Relaxed structures from a DFT study of interstitial H near the interface of HfO2 on GaN(0001)

They can include metastable forms and reference structures, such as a clean host or a free molecule. Learned potentials proposed many of the starting structures, and made any amorphous part.

A periodic cell (Ga150H9Hf72N150O146, net moment 1 μB), relaxed in HSE06:
527
Lattice="11.037 11.47 0 -11.92 11.47 0 0.3635 -0.1144 23.3649" pbc="T T T"
N -2.502 2.624 0.052
N -6.579 6.372 0.116
N 1.854 7.05 0.145
N -1.235 7.882 0.107
N -10.481 10.258 0.108
N 0.991 10.256 0.113
N -5.195 11.882 0.09
N 6.276 11.899 0.084
N -2.954 14.077 0.093
N -6.112 14.826 0.088
N 5.343 14.843 0.087
N 2.13 15.443 0.12
N -0.93 16.196 0.145
N 1.399 18.494 0.143
N -1.669 19.353 0.09
N 0.579 1.585 0.184
N 2.633 3.93 0.193
N 4.911 6.395 0.167
N -4.48 8.629 0.212
N 7.001 8.64 0.21
N -7.307 9.333 0.218
N 4.174 9.361 0.232
N 0.131 13.07 0.194
N -0.407 4.792 0.295
N -3.45 5.634 0.271
N -2.144 10.932 0.331
N 9.333 10.931 0.324
N -3.902 17.109 0.274
N -8.232 12.425 0.396
N 3.23 12.452 0.375
Ga 0.572 8.425 0.706
Ga -2.669 9.093 0.733
Ga -7.499 16.027 0.73
Ga 3.934 16.034 0.729
Ga 0.116 19.9 0.697
Ga -3.104 20.551 0.725
Ga -0.72 2.888 0.791
Ga -3.927 3.79 0.781
Ga -5.638 10.074 0.845
Ga -8.673 10.584 0.772
Ga 2.798 10.599 0.77
Ga -3.434 12.323 0.784
Ga 8.046 12.322 0.764
Ga -1.183 14.391 0.825
Ga -4.358 15.256 0.782
Ga 0.826 16.734 0.804
Ga -2.077 17.582 0.816
Ga 1.449 5.299 0.857
Ga -1.663 6.161 0.861
Ga -4.848 6.857 0.945
Ga 3.556 7.618 0.897
Ga 5.85 10.078 0.85
Ga -6.514 13.089 0.888
Ga 4.952 13.097 0.885
Ga -9.648 13.653 0.916
Ga 1.807 13.669 0.908
Ga 3.12 19.07 0.888
Ga -11.813 11.383 0.992
Ga -0.333 11.394 0.991
Ga -5.276 18.338 0.958
N -3.892 3.817 2.748
N 0.52 8.393 2.716
N -2.591 9.136 2.73
N 8.039 12.245 2.736
N -7.45 16.044 2.74
N 4.01 16.043 2.724
N 0.078 19.865 2.704
N -3.03 20.611 2.725
N -0.786 3.02 2.758
N 1.397 5.325 2.808
N -1.689 6.102 2.791
N -4.804 6.852 2.849
N 3.591 7.628 2.832
N -5.646 9.973 2.801
N 5.838 9.983 2.805
N -8.743 10.659 2.767
N 2.734 10.67 2.764
N -3.444 12.234 2.755
N -6.53 13.009 2.821
N 4.945 13.013 2.812
N 1.834 13.729 2.841
N -1.234 14.477 2.796
N -4.331 15.287 2.76
N 0.923 16.789 2.766
N -2.132 17.575 2.775
N 3.144 19.086 2.817
N -0.369 11.417 2.887
N -9.643 13.717 2.856
N -5.239 18.332 2.862
N -0.81 22.889 2.886
Ga -2.559 2.543 3.4
Ga 2.727 4.047 3.421
Ga -0.365 4.808 3.415
Ga -3.451 5.588 3.435
Ga 4.902 6.337 3.433
Ga 1.816 7.119 3.422
Ga -1.243 7.903 3.393
Ga -4.343 8.665 3.414
Ga 7.141 8.669 3.417
Ga -7.414 9.413 3.406
Ga 4.068 9.424 3.407
Ga -10.491 10.139 3.428
Ga 0.988 10.142 3.428
Ga -2.164 10.916 3.414
Ga 9.315 10.917 3.407
Ga -5.199 11.74 3.433
Ga 6.285 11.749 3.427
Ga -8.3 12.44 3.416
Ga 3.173 12.449 3.412
Ga -3.009 14.007 3.412
Ga -6.105 14.804 3.405
Ga 5.364 14.807 3.396
Ga 2.26 15.531 3.407
Ga -0.829 16.276 3.413
Ga -3.888 17.06 3.431
Ga 4.453 17.803 3.43
Ga 1.361 18.577 3.397
Ga -1.689 19.367 3.379
Ga 0.512 1.753 3.462
Ga 0.068 13.221 3.466
N 5.373 14.783 5.35
N 0.501 1.764 5.403
N -2.567 2.531 5.365
N 2.72 4.061 5.379
N -0.377 4.818 5.377
N -3.457 5.593 5.382
N 4.92 6.355 5.383
N 1.822 7.117 5.381
N -1.255 7.886 5.36
N -4.34 8.646 5.37
N 7.14 8.651 5.374
N -7.424 9.401 5.364
N 4.056 9.409 5.367
N 0.96 10.16 5.383
N -2.147 10.925 5.369
N 9.331 10.929 5.363
N -5.208 11.706 5.376
N 6.273 11.714 5.37
N -8.308 12.455 5.368
N 3.169 12.461 5.362
N 0.063 13.232 5.406
N -3.012 13.997 5.378
N -6.103 14.779 5.361
N 2.271 15.536 5.366
N -0.822 16.29 5.378
N -3.898 17.064 5.384
N 4.477 17.823 5.376
N 1.377 18.583 5.363
N -1.697 19.357 5.353
N 0.518 21.629 5.382
Ga 2.284 2.265 5.984
Ga -0.811 3.044 6.036
Ga 4.488 4.573 5.997
Ga 1.389 5.331 6.01
Ga -1.689 6.105 6.013
Ga -4.793 6.87 6.008
Ga 6.688 6.872 6.008
Ga 3.594 7.632 6.003
Ga 0.501 8.384 6.024
Ga -2.582 9.15 6.023
Ga 8.9 9.152 6.021
Ga -5.664 9.918 6.001
Ga 5.818 9.925 5.999
Ga -8.749 10.671 5.998
Ga 2.73 10.676 5.997
Ga -0.378 11.437 5.997
Ga 11.1 11.437 5.995
Ga -3.45 12.209 6.015
Ga 8.032 12.212 6.011
Ga -6.539 12.981 5.973
Ga 4.94 12.984 5.968
Ga 1.841 13.74 5.982
Ga -1.254 14.514 6.033
Ga -4.335 15.276 5.999
Ga 7.143 15.274 5.995
Ga 4.041 16.043 5.992
Ga 0.94 16.804 6.008
Ga -2.133 17.578 6.011
Ga 3.146 19.097 5.998
Ga 0.058 19.852 6.016
N 2.282 2.268 7.93
N 4.493 4.572 7.94
N 5.808 9.915 7.949
N -8.758 10.674 7.945
N 2.72 10.678 7.944
N 11.098 11.453 7.948
N -6.531 12.965 7.914
N 4.947 12.967 7.908
N 1.841 13.741 7.926
N 7.149 15.269 7.946
N 4.051 16.041 7.934
N -0.805 3.048 8.008
N 1.384 5.332 7.979
N -1.698 6.101 7.976
N -4.798 6.873 7.969
N 6.681 6.876 7.971
N 3.584 7.628 7.965
N 0.488 8.383 7.98
N -2.583 9.155 7.981
N 8.898 9.158 7.98
N -5.672 9.91 7.95
N -0.381 11.454 7.951
N -3.449 12.195 7.968
N 8.031 12.197 7.964
N -1.247 14.519 8.007
N -4.33 15.271 7.952
N 0.941 16.804 7.976
N -2.14 17.575 7.976
N 3.14 19.095 7.96
N 0.047 19.853 7.975
Ga 2.732 4.047 8.546
Ga -8.298 12.469 8.534
Ga 3.181 12.473 8.531
Ga -6.109 14.745 8.535
Ga 5.37 14.746 8.532
Ga 2.288 15.52 8.543
Ga 0.535 1.749 8.594
Ga -0.38 4.846 8.64
Ga -3.473 5.594 8.585
Ga 4.91 6.356 8.595
Ga 1.823 7.12 8.605
Ga -1.281 7.881 8.646
Ga -4.35 8.661 8.633
Ga 7.13 8.664 8.629
Ga -7.431 9.408 8.594
Ga 4.049 9.411 8.591
Ga 0.944 10.183 8.561
Ga -2.123 10.929 8.636
Ga 9.357 10.93 8.637
Ga -5.225 11.685 8.581
Ga 6.255 11.689 8.58
Ga 0.093 13.222 8.59
Ga -3.026 13.976 8.582
Ga 8.454 13.976 8.584
Ga -0.824 16.319 8.638
Ga -3.913 17.067 8.585
Ga 4.467 17.826 8.592
Ga 1.38 18.592 8.605
Ga -1.721 19.353 8.646
Ga 0.501 21.652 8.562
N 2.762 4.035 10.483
N -3.499 5.586 10.535
N -7.448 9.414 10.549
N 4.03 9.417 10.545
N 0.936 10.195 10.496
N -5.218 11.669 10.526
N 6.26 11.674 10.525
N -8.277 12.476 10.457
N 3.201 12.481 10.454
N -6.105 14.726 10.462
N 5.376 14.727 10.458
N 2.319 15.509 10.479
N -3.939 17.058 10.536
N 0.493 21.665 10.498
N 0.564 1.761 10.568
N 4.878 6.355 10.561
N 1.797 7.115 10.588
N -1.291 7.878 10.604
N -4.363 8.674 10.585
N 7.116 8.678 10.582
N -2.1 10.935 10.6
N 9.379 10.937 10.601
N 0.122 13.236 10.564
N -3.03 13.954 10.553
N 8.45 13.953 10.553
N -0.818 16.328 10.65
N 4.437 17.825 10.558
N 1.356 18.588 10.587
N -1.731 19.351 10.606
N -0.374 4.853 10.652
Ga 2.369 2.264 11.123
Ga -0.806 3.024 11.072
Ga 4.523 4.527 11.119
Ga 1.468 5.278 11.134
Ga -4.813 6.892 11.143
Ga 6.667 6.895 11.136
Ga 0.469 8.447 11.117
Ga -8.772 10.716 11.078
Ga 2.708 10.72 11.071
Ga 1.926 13.738 11.119
Ga -1.249 14.499 11.068
Ga -4.372 15.256 11.054
Ga 7.109 15.253 11.058
Ga 4.082 15.998 11.111
Ga 1.023 16.752 11.13
Ga 0.028 19.919 11.124
Ga 3.563 7.657 11.185
Ga -0.341 11.45 11.243
Ga -3.479 12.14 11.162
Ga 8 12.139 11.167
Ga -6.524 12.959 11.15
Ga 4.954 12.962 11.152
Ga 3.122 19.125 11.19
Ga -1.776 6.118 11.299
Ga -2.6 9.159 11.336
Ga 8.878 9.161 11.336
Ga -5.706 9.938 11.263
Ga 5.772 9.942 11.257
Ga 11.139 11.446 11.255
Ga -2.22 17.594 11.306
O -0.89 2.777 12.92
H -2.626 9.251 12.891
H 8.85 9.253 12.891
O -8.982 11.023 12.86
O 2.496 11.034 12.852
O -6.551 12.741 12.95
O -1.334 14.263 12.917
O 7.075 15.147 12.929
O -4.411 15.157 12.925
O -7.135 15.697 12.948
O 4.345 15.692 12.937
O 1.604 16.742 12.945
O 2.497 2.38 13.014
O 2.055 5.274 12.95
O -5.078 6.889 12.984
O 6.404 6.897 12.977
O 0.63 8.62 12.993
O 4.915 12.75 12.952
O 2.052 13.861 13.013
O 0.192 20.095 12.999
O 0.331 0.073 13.127
O -2.21 6.226 13.075
O 3.381 7.874 13.068
O -5.829 9.92 13.123
O 5.639 9.926 13.117
O -0.11 11.553 13.113
O -3.618 12.085 13.085
O 7.857 12.077 13.09
O -2.66 17.713 13.082
O 2.945 19.333 13.073
Hf 1.532 7.04 13.894
Hf -3.114 13.941 13.902
Hf 8.372 13.931 13.913
Hf 1.085 18.515 13.905
Hf 0.692 1.929 13.98
Hf 0.24 13.405 13.976
Hf -5.06 5.092 14.078
Hf -5.5 16.574 14.081
Hf -6.348 8.033 14.181
Hf 5.14 8.049 14.157
Hf -7.999 12.293 14.151
Hf 3.463 12.31 14.15
Hf -10.246 10.199 14.343
Hf 1.224 10.211 14.312
Hf 2.886 15.816 14.328
Hf 3.338 4.343 14.352
O 4.689 6.052 14.602
Hf -4.602 11.081 14.606
Hf 6.87 11.085 14.618
O 4.249 17.502 14.607
O -0.04 5.999 14.708
O -0.489 17.466 14.699
Hf -2.056 6.167 15.012
O -4.676 9.006 14.985
O 6.808 9.009 14.972
Hf -2.501 17.655 15.02
O -2.484 4.074 15.073
O -10.039 12.275 15.146
O 1.419 12.284 15.145
O -2.928 15.567 15.055
O 1.456 3.43 15.165
O -8.383 10.453 15.153
O 3.069 10.471 15.157
O 1.035 14.887 15.187
O -1.026 1.822 15.362
O 2.405 5.914 15.448
O -1.461 13.289 15.351
O -7.95 13.995 15.435
O 3.514 14.006 15.443
O 1.967 17.374 15.434
O -4.053 6.264 15.549
O 1.459 8.29 15.476
O -6.339 11.86 15.528
O 5.11 11.871 15.53
O -4.164 13.193 15.519
O 7.295 13.162 15.511
O 1.021 19.75 15.488
O -4.5 17.765 15.561
O -0.164 10.162 15.771
O -5.919 15.565 15.763
O 5.568 15.553 15.77
O -0.59 21.62 15.812
O -2.94 10.733 15.854
O 8.529 10.719 15.858
O -7.201 8.374 16.109
O 4.297 8.415 16.085
O -1.798 7.933 16.216
O -2.253 19.408 16.248
Hf 0.698 4.949 16.343
Hf 0.237 16.412 16.335
Hf -3.633 8.882 16.654
Hf 7.81 8.854 16.662
Hf 10.248 11.632 16.655
Hf -1.205 11.65 16.672
Hf -5.924 13.698 16.71
Hf 5.547 13.691 16.691
Hf -7.265 10.39 16.841
Hf 4.179 10.423 16.844
Hf -2.119 3.119 16.936
O -1.523 5.252 16.875
Hf -2.572 14.602 16.901
O -1.943 16.721 16.875
Hf 3.006 7.183 16.971
Hf -9.384 13.636 17.021
Hf 2.054 13.688 17.021
Hf 2.519 18.607 17.005
Hf 0.004 8.598 17.125
O -5.239 10.165 17.145
O 6.22 10.186 17.126
Hf -0.458 20.055 17.202
O 2.402 4.265 17.348
O 4.582 5.835 17.282
O 4.194 17.323 17.314
Hf -4.817 5.441 17.407
O 1.955 15.809 17.378
Hf -5.313 16.932 17.409
O 0.824 1.195 17.519
O 0.672 6.6 17.537
O 0.274 18.061 17.502
O -0.103 3.613 17.635
O 0.399 12.639 17.56
O -4.405 14.937 17.578
O 7.073 14.902 17.575
O -0.538 15.012 17.561
O -8.355 11.963 17.666
O 3.077 11.994 17.691
O -4.535 7.474 17.864
O 6.857 7.508 17.888
O 2.021 8.911 17.864
O 1.577 20.358 17.889
O -2.127 12.895 18.034
O 9.371 12.873 18.04
O -7.49 14.317 18.088
O 3.962 14.306 18.078
O -0.869 10.162 18.174
O -1.311 21.689 18.205
O -5.843 12.377 18.336
O 5.616 12.379 18.344
O -3.298 9.576 18.672
O 8.16 9.581 18.674
Hf 3.709 4.751 18.825
O -7.069 9.805 18.827
O 4.39 9.815 18.819
Hf 3.356 16.207 18.798
O -3.531 17.307 18.831
Hf -1.107 5.587 18.854
O -3.085 5.736 18.88
Hf -1.572 17.129 18.866
O 3.171 6.844 19.03
O 2.617 18.193 19.075
O -1.443 19.146 19.114
Hf 0.111 2.235 19.166
O -1.226 7.582 19.191
Hf -5.131 10.57 19.177
Hf 6.332 10.564 19.16
Hf -0.401 13.719 19.183
O -6.103 16.35 19.226
O 5.4 16.31 19.241
O 2.245 2.432 19.29
O 1.71 14.152 19.336
O -1.511 3.606 19.555
Hf 3.817 12.649 19.602
Hf -7.658 12.666 19.599
O -1.837 15.208 19.614
Hf -3.563 7.584 19.675
Hf -8.64 8.948 19.725
Hf 2.852 8.9 19.713
Hf -4.081 19.084 19.72
Hf -1.857 10.469 19.947
Hf 9.615 10.514 19.948
O 1.813 4.93 20.058
O -9.161 10.753 20.332
O -0.544 12.021 20.309
O -0.152 0.655 20.411
O -5.058 8.89 20.415
O 6.371 8.912 20.444
O 2.305 10.683 20.36
O -3.585 11.626 20.428
O 7.849 11.638 20.425
O -6.238 11.533 20.732
O 5.193 11.52 20.721
O -6.376 13.975 20.67
O 5.015 13.977 20.702
O 0.948 16.562 20.743
O 1.245 7.762 20.764
O 0.9 19.369 20.864
O 4.02 4.705 21.042
O -2.489 8.755 21.028
O 3.467 16.185 20.966
O -2.901 20.23 20.968
O -1.244 5.748 21.125
O -7.488 7.929 21.136
Hf -5.762 15.886 21.105
Hf 5.637 15.894 21.147
O -1.839 17.378 21.065
O -4.578 6.441 21.182
O 3.926 7.909 21.219
O -0.322 9.834 21.222
O 7.399 14.81 21.223
O -5.047 17.937 21.188
O -0.772 21.369 21.213
O 0.246 3.078 21.273
Hf 2.571 6.378 21.328
Hf -0.704 7.832 21.308
O -0.263 14.311 21.277
O -3.973 14.859 21.26
Hf -1.097 19.331 21.283
Hf 2.245 3.407 21.418
O 2.472 12.925 21.352
O -8.959 12.959 21.429
Hf 2.184 17.918 21.427
Hf -1.653 3.797 21.526
Hf -4.861 12.802 21.491
Hf 6.553 12.778 21.485
Hf 1.675 14.798 21.46
Hf -10.475 11.446 21.633
Hf 0.984 11.398 21.612
Hf -1.939 15.392 21.658
Hf -5.692 8.017 22.053
Hf 5.734 8.006 22.092
H -3.201 5.765 22.65
H 0.224 4.856 22.686
H -1.684 10.815 22.686
H 9.819 10.804 22.682
H -7.938 12.429 22.745
H 3.53 12.44 22.723
H -3.656 17.232 22.652
